formula  system  theory  remark  result
a-Al2O3 (7.2 OH/nm²)  reaction [C6H6N]* + GaCl3 → Cl* + [C6H6N]GaCl2 at a full inhibitor layer of aniline (bound by aniline + OH* → C6H6N* + H2O; 4.5 per nm²), 1.11 nm² supercell  r²SCAN+rVV10  not checked against measurements; one patch of a glass that a learned potential made; the slab has a lower form  energy of the separated products relative to the separated reactants 0.26 eV
clean TiN(100)  reaction Co(CO)3(NO) → Co(CO)2(NO)* + CO*, 1.16 nm² supercell  r²SCAN+rVV10  this method missed its lab check on barriers; from a constrained structure, not a true saddle; its electronic state is in doubt; the adsorbed molecule has a nearly broken bond  barrier height measured from the adsorbed state 0.97 eV
Si(100)-(2×1), with one Cl on each dimer atom  reaction RuCp2 → Ru(C5H5)* + C5H5* (opening one of the surface's Si-Si bonds; RuCp2 = bis(cyclopentadienyl)ruthenium), 1.18 nm² cell  optB88-vdW//r²SCAN+rVV10  not checked against measurements  energy of the adsorbed products relative to the separated reactants 2.57 eV
clean Co(0001)  reaction C6H9* + H2O → hexyne + OH* at a full inhibitor layer of 3-hexyne (bound by hexyne → C6H9* + ½ H2; 3.4 per nm²), 1.47 nm² supercell, gas pressure 10 Pa  transition-state theory on rev-vdW-DF2//r²SCAN+rVV10  r2SCAN+rVV10 missed its lab check on layers' densities and losses; a higher saddle may lie on the way  k_B T² d ln k/dT for the reaction from the adsorbed state at 250 °C 0.86 eV; log10 of the rate constant from the adsorbed state in s⁻¹ at 250 °C 1.8; log10 k_r (reverse reaction, k_r in s⁻¹) at 250 °C 5.0; log10 of the reactive sticking coefficient at 250 °C -11.0